- amorphous In-Ga-O with In:Ga = 2:1, O atom (bonded to 2 In and 1 Ga; 2.80 Å from the defect) at interstitial H (charge -1; as H on metal; nearest metals In at 1.8 Å, In at 2.0 Å, Ga at 2.7 Å, In at 3.5 Å and In at 3.6 Å): LAK on r²SCAN geometries (remark: such values missed their lab check; a learned potential made the glass; usually not the lowest form at this charge; includes a lasting rearrangement of the glass) ¹⁷O quadrupole coupling constant (C_Q) 3.68 MHz
- amorphous In-Ga-Zn-O (In:Ga:Zn = 3:2:1), O atom (bonded to 1 In, 1 Ga and 2 Zn; to 1 Ga and 2 Zn without the defect; 3.84 Å from the defect) at interstitial H (charge +1; as a hydroxyl; nearest metals Ga at 2.4 Å, Zn at 2.4 Å, Zn at 2.6 Å, In at 2.6 Å and In at 2.7 Å): HSE06 on r²SCAN geometries (remark: such values missed their lab check; a learned potential made the glass) ¹⁷O quadrupole coupling constant (C_Q) -4.04 MHz
- amorphous Ga-Zn oxide (Ga:Zn = 2:1), O atom (bonded to 3 Ga; 2.95 Å from the defect) at interstitial H (charge +1; as a hydroxyl; nearest metals Ga at 2.5 Å, Ga at 2.6 Å, Ga at 2.7 Å, Zn at 2.9 Å and Ga at 2.9 Å): HSE06 on r²SCAN geometries (remark: such values missed their lab check; a learned potential made the glass; includes a lasting rearrangement of the glass) ¹⁷O quadrupole coupling constant (C_Q) 6.25 MHz
- amorphous Ga-Zn oxide (Ga:Zn = 1:5), O atom (bonded to 4 Zn at 1.91 to 2.05 Å), defect-free, quenched sample 7: r²SCAN with semicore states (remark: such values missed their lab check; a learned potential made the glass) ¹⁷O quadrupole coupling constant (C_Q) -2.14 MHz
- amorphous In-Ga-Zn-O (In:Ga:Zn = 2:3:1), O atom (bonded to 4 In; 3.87 Å from the defect) at an O vacancy (charge +2; the missing O was bonded to 2 In, 1 Ga and 1 Zn; nearest metals In at 2.0 Å, Zn at 2.0 Å, In at 2.4 Å, Ga at 2.6 Å and Ga at 3.6 Å): LAK on r²SCAN geometries (remark: such values missed their lab check; a learned potential made the glass; the sign means little, as η is near 1) ¹⁷O quadrupole coupling constant (C_Q) -1.68 MHz
- amorphous Ga2O3, O atom (bonded to 3 Ga; to 2 Ga without the defect; 2.72 Å from the defect) at an O vacancy with one H 3.0 Å away (charge -1; as H on metal; the missing O was bonded to 3 Ga; the metals nearest to the vacant site are Ga at 1.5 Å, Ga at 1.8 Å, Ga at 2.3 Å, Ga at 3.2 Å and Ga at 3.5 Å): DFT-r2SCAN (remark: such values missed their lab check; a learned potential made the glass; metals trap two of the electrons) ¹⁷O quadrupole coupling constant (C_Q) 4.52 MHz, η (EFG) 0.58
- amorphous In-Zn-O with In:Zn = 2:1, O atom (bonded to 2 In and 2 Zn at 1.89 to 2.28 Å), defect-free, quenched sample 3: r²SCAN with semicore states (remark: such values missed their lab check; a learned potential made the glass) ¹⁷O quadrupole coupling constant (C_Q) -3.28 MHz
- amorphous In-Ga-O with In:Ga = 1:2, O atom (bonded to 2 In and 2 Ga; 3.16 Å from the defect) at interstitial H (charge -1; as a hydroxyl; nearest metals Ga at 2.4 Å, Ga at 2.5 Å, Ga at 2.5 Å, In at 2.9 Å and Ga at 3.2 Å): HSE06 on r²SCAN geometries (remark: such values missed their lab check; a learned potential made the glass; metals trap two of the electrons, and in HSE06 such forms are almost never as stable as charge +1) ¹⁷O quadrupole coupling constant (C_Q) 2.53 MHz
- amorphous In-Ga-O with In:Ga = 3:1, O atom (bonded to 4 In; 3.64 Å from the defect) at an O vacancy with one H 2.3 Å away (charge -1; as H on metal; the missing O was bonded to 4 In; the metals nearest to the vacant site are Ga at 1.6 Å, In at 2.2 Å, In at 2.3 Å, In at 2.6 Å and In at 3.7 Å): HSE06 on r²SCAN geometries (remark: such values missed their lab check; a learned potential made the glass; it may ionize in a larger cell; metals trap two of the electrons, and in HSE06 such forms are almost never as stable as charge +1) ¹⁷O quadrupole coupling constant (C_Q) 2.83 MHz
- amorphous In-Zn-O with In:Zn = 1:1, O atom (bonded to 2 In and 2 Zn; 3.11 Å from the defect) at an O vacancy holding one H (charge +1; as H on metal; the missing O was bonded to 1 In and 2 Zn; nearest metals Zn at 1.7 Å, Zn at 1.9 Å, In at 2.2 Å, Zn at 3.3 Å and Zn at 3.5 Å): LAK on r²SCAN geometries (remark: such values missed their lab check; a learned potential made the glass) ¹⁷O quadrupole coupling constant (C_Q) 1.28 MHz
- amorphous In-Ga-O with In:Ga = 1:5, O atom (bonded to 3 Ga; 2.59 Å from the defect) at an O vacancy holding one H (charge -1; as H on metal; the missing O was bonded to 3 Ga; nearest metals Ga at 1.4 Å, Ga at 1.9 Å, Ga at 2.0 Å, Ga at 3.2 Å and Ga at 3.5 Å): DFT-r2SCAN (remark: such values missed their lab check; a learned potential made the glass; metals trap two of the electrons, and in HSE06 such forms are almost never as stable as charge +1) ¹⁷O quadrupole coupling constant (C_Q) 6.26 MHz, η (EFG) 0.25
- amorphous In-Ga-Zn-O (In:Ga:Zn = 1:4:1), O atom (bonded to 2 Ga and 1 Zn; 3.29 Å from the defect) at interstitial H (charge -1; as a hydroxyl; nearest metals Ga at 2.4 Å, Ga at 2.5 Å, Ga at 2.6 Å, Ga at 3.0 Å and In at 3.1 Å): HSE06 on r²SCAN geometries (remark: such values missed their lab check; a learned potential made the glass; metals trap two of the electrons, and in HSE06 such forms are almost never as stable as charge +1) ¹⁷O quadrupole coupling constant (C_Q) -3.74 MHz
- amorphous In-Zn-O with In:Zn = 5:1, O atom (bonded to 4 In; 2.71 Å from the defect) at interstitial H (charge -1; as a hydroxyl; nearest metals In at 2.4 Å, In at 2.7 Å, In at 2.8 Å, In at 2.8 Å and Zn at 3.2 Å): LAK on r²SCAN geometries (remark: such values missed their lab check; a learned potential made the glass; it may ionize in a larger cell; metals trap two of the electrons, and in HSE06 such forms are almost never as stable as charge +1; includes a lasting rearrangement of the glass) ¹⁷O quadrupole coupling constant (C_Q) -1.56 MHz
- amorphous In-Ga-Zn-O (In:Ga:Zn = 4:1:1), O atom (bonded to 4 In at 2.10 to 2.22 Å), defect-free, quenched sample 7: r²SCAN with semicore states (remark: such values missed their lab check; a learned potential made the glass; the sign means little, as η is near 1) ¹⁷O quadrupole coupling constant (C_Q) -2.11 MHz
- amorphous Ga-Zn-O with Ga:Zn = 1:2, O atom (bonded to 1 Ga and 3 Zn; to 1 Ga and 2 Zn without the defect; 2.82 Å from the defect) at an O vacancy holding two H (charge 0; as two H on metals; the missing O was bonded to 1 Ga and 3 Zn; nearest metals Ga at 1.8 Å, Zn at 2.1 Å, Zn at 2.2 Å, Zn at 3.1 Å and Zn at 3.2 Å): HSE06 on r²SCAN geometries (remark: such values missed their lab check; a learned potential made the glass; includes a lasting rearrangement of the glass) ¹⁷O quadrupole coupling constant (C_Q) 4.97 MHz
- amorphous In-Ga-Zn-O (In:Ga:Zn = 1:1:2), O atom (bonded to 1 Ga and 3 Zn; 2.39 Å from the defect) at an O vacancy with one H 2.1 Å away (charge -1; as H on metal; the missing O was bonded to 1 Ga and 3 Zn; the metals nearest to the vacant site are Ga at 1.5 Å, Zn at 1.7 Å, Zn at 1.8 Å, Zn at 2.0 Å and Zn at 3.3 Å): DFT-r2SCAN (remark: such values missed their lab check; a learned potential made the glass; it may ionize in a larger cell; metals trap two of the electrons, and in HSE06 such forms are almost never as stable as charge +1) ¹⁷O quadrupole coupling constant (C_Q) -2.61 MHz, η (EFG) 0.89
- amorphous In-Ga-Zn-O (In:Ga:Zn = 2:1:3), O atom (bonded to 2 In and 2 Zn; 3.35 Å from the defect) at an O vacancy holding one H (charge -1; as H on metal; the missing O was bonded to 2 In and 1 Ga; nearest metals Ga at 2.0 Å, In at 2.4 Å, In at 2.4 Å, Zn at 3.1 Å and Ga at 3.1 Å): LAK on r²SCAN geometries (remark: such values missed their lab check; a learned potential made the glass; it may ionize in a larger cell; metals trap two of the electrons, and in HSE06 such forms are almost never as stable as charge +1; includes a lasting rearrangement of the glass) ¹⁷O quadrupole coupling constant (C_Q) 2.91 MHz
- amorphous InGaZnO4, O atom (bonded to 2 In and 1 Ga; 3.41 Å from the defect) at an O vacancy with one H 4.0 Å away (charge -1; as H on metal; the missing O was bonded to 1 In, 1 Ga and 1 Zn; the metals nearest to the vacant site are Ga at 1.4 Å, In at 1.7 Å, Zn at 2.2 Å, Zn at 3.3 Å and In at 3.5 Å): HSE06 on r²SCAN geometries (remark: such values missed their lab check; a learned potential made the glass; metals trap two of the electrons, and in HSE06 such forms are almost never as stable as charge +1) ¹⁷O quadrupole coupling constant (C_Q) 4.06 MHz
- amorphous In-Ga-Zn-O (In:Ga:Zn = 1:2:1), O atom (bonded to 2 In, 1 Ga and 1 Zn; to 2 In and 2 Ga without the defect; 2.30 Å from the defect) at an O vacancy holding one H (charge +1; as H on metal; the missing O was bonded to 1 In and 2 Zn; nearest metals Zn at 1.9 Å, In at 1.9 Å, Zn at 1.9 Å, Ga at 3.5 Å and Ga at 3.7 Å): LAK on r²SCAN geometries (remark: such values missed their lab check; a learned potential made the glass; includes a lasting rearrangement of the glass) ¹⁷O quadrupole coupling constant (C_Q) 3.96 MHz
- amorphous In-Ga-Zn-O (In:Ga:Zn = 1:3:2), O atom (bonded to 1 Ga and 2 Zn; to 1 In, 1 Ga and 2 Zn without the defect; 1.90 Å from the defect) at an O vacancy with one H 3.9 Å away (charge -1; as H on metal; the missing O was bonded to 2 Ga and 1 Zn; the metals nearest to the vacant site are Zn at 1.2 Å, Ga at 1.8 Å, Ga at 2.2 Å, Zn at 3.1 Å and Zn at 3.6 Å): HSE06 on r²SCAN geometries (remark: such values missed their lab check; a learned potential made the glass; metals trap two of the electrons, and in HSE06 such forms are almost never as stable as charge +1; includes a lasting rearrangement of the glass) ¹⁷O quadrupole coupling constant (C_Q) 4.80 MHz
- amorphous Ga-Zn-O with Ga:Zn = 1:1, O atom (bonded to 2 Ga and 1 Zn; 3.99 Å from the defect) at an O vacancy (charge +2; the missing O was bonded to 2 Ga and 2 Zn; nearest metals Ga at 1.8 Å, Ga at 2.0 Å, Zn at 2.1 Å, Zn at 2.6 Å and Zn at 3.4 Å): LAK on r²SCAN geometries (remark: such values missed their lab check; a learned potential made the glass) ¹⁷O quadrupole coupling constant (C_Q) 5.37 MHz
- amorphous In-Ga-Zn oxide (In:Ga:Zn = 2:1:1), O atom (bonded to 2 In and 1 Ga; 3.47 Å from the defect) at an O vacancy holding two H (charge 0; as two H on metals; the missing O was bonded to 3 In; nearest metals In at 1.9 Å, In at 2.1 Å, In at 2.3 Å, In at 3.1 Å and Ga at 3.4 Å): HSE06 on r²SCAN geometries (remark: such values missed their lab check; a learned potential made the glass) ¹⁷O quadrupole coupling constant (C_Q) 5.27 MHz
- amorphous In-Zn oxide (In:Zn = 1:2), O atom (bonded to 3 In and 1 Zn; 3.18 Å from the defect) at an O vacancy with one H 4.2 Å away (charge -1; as H on metal; the missing O was bonded to 2 In and 2 Zn; the metals nearest to the vacant site are In at 1.6 Å, Zn at 2.0 Å, Zn at 2.5 Å, In at 3.1 Å and Zn at 3.3 Å): LAK on r²SCAN geometries (remark: such values missed their lab check; a learned potential made the glass; it may ionize in a larger cell; metals trap two of the electrons, and in HSE06 such forms are almost never as stable as charge +1) ¹⁷O quadrupole coupling constant (C_Q) 1.66 MHz
- amorphous Ga-Zn-O with Ga:Zn = 5:1, O atom (bonded to 2 Ga and 2 Zn at 1.89 to 2.11 Å), defect-free, quenched sample 8: LAK on r²SCAN geometries (remark: such values missed their lab check; a learned potential made the glass) ¹⁷O quadrupole coupling constant (C_Q) 3.36 MHz
- amorphous In-Ga-Zn-O (In:Ga:Zn = 10:1:1), O atom (bonded to 3 In; 2.72 Å from the defect) at an O vacancy holding one H (charge -1; as H on metal; the missing O was bonded to 4 In; nearest metals In at 1.7 Å, In at 1.9 Å, In at 2.6 Å, In at 2.6 Å and In at 4.0 Å): LAK on r²SCAN geometries (remark: such values missed their lab check; a learned potential made the glass; it may ionize in a larger cell; metals trap two of the electrons, and in HSE06 such forms are almost never as stable as charge +1) ¹⁷O quadrupole coupling constant (C_Q) 4.09 MHz